Simulation summary

| crystal | system | theory | remark | dissociation energy at 0 K [eV] |
|---|---|---|---|---|
| gas-phase dissociation GaMe(iBu)⁺ → Ga(iBu)⁺ + CH3 | - | ωB97M-V//ωB97X-D3(BJ) | not checked against measurements | 3.01 |
| gas-phase dissociation Si(O)Me⁺ → SiO⁺ + CH3 | - | ωB97M-V//ωB97X-D3(BJ) | not checked against measurements | 4.26 |
| the gas-phase dissociation SiPh⁻ → Si + Ph⁻ | - | ωB97M-V//ωB97X-D3(BJ) | not checked against measurements | 3.58 |
| gas-phase dissociation AlBr3(py)⁻ → AlBr3⁻ + pyridine | py: pyridine | ωB97M-V//ωB97X-D3(BJ) | not checked against measurements | 1.72 |
| the gas-phase dissociation In(MeCp)Me⁺ → InMe⁺ + MeCp | - | ωB97M-V//ωB97X-D3(BJ) | not checked against measurements | 2.80 |
| the gas-phase dissociation AsH2(NEt2)⁻ → AsH(NEt2)⁻ + H | - | ωB97M-V//ωB97X-D3(BJ) | not checked against measurements; the ion is at best metastable | 1.23 |
| the gas-phase dissociation SiCpF⁺ → SiCp⁺ + F | - | ωB97M-V//ωB97X-D3(BJ) | not checked against measurements | 2.88 |
| gas-phase dissociation InMe2F⁺ → InMeF + CH3⁺ | - | ωB97M-V//ωB97X-D3(BJ) | not checked against measurements | 3.33 |
| the gas-phase dissociation SiMeCl3⁻ → SiMeCl2 + Cl⁻ | - | ωB97M-V//ωB97X-D3(BJ) | not checked against measurements | 1.52 |
| reaction SiClBrI⁺(g) → SiBrI(g) + Cl⁺(g) | - | ωB97M-V//ωB97X-D3(BJ) | not checked against measurements | 8.33 |
| gas-phase dissociation Cu(acac)⁻ → Cu + acac⁻ | acac: acetylacetonato | ωB97M-V//ωB97X-D3(BJ) | not checked against measurements | 0.99 |
| dissociation of gaseous InO(OH)⁻ into InO and OH⁻ | - | ωB97M-V//ωB97X-D3(BJ) | not checked against measurements | 2.78 |